DFT results

crystal & symmetry & case & theory & result & experiment \\
\hline
2H-copper gallium oxide & P6$_3$/mmc & $\mathrm{F_{O}}$, substitution level 1/16 & DFT (LDA) & calculated widest DOS gap near the Fermi level E$_F$ 0.428 eV; calculated gap between the highest occupied and lowest unoccupied levels 0.000 eV & undoped CuGaO2 (phase not stated): optical gap = 3.6 eV (direct absorption edge, at F and L points) \\
NbWTe4 & Cm, No. 8 & 2D form, 1L & r2SCAN+rVV10 & near-Fermi-level density of states (DOS, window half-width ≈ 0.2 eV) 0.575 states/eV per atom & - \\
orthorhombic Al$_3$Ni$_2$Pt & Cmmm & (010) surface plane, thickness t = 6.2 Å & DFT-PBE & near-Fermi-level density of states (DOS, window half-width ≈ 0.2 eV) 0.436 states/eV per atom & - \\
W2GeSi3 & Amm2 & (010) surface, 9.1 Å film & DFT-PBEsol & E$_{vac}$ − E$_F$ 4.44 eV & - \\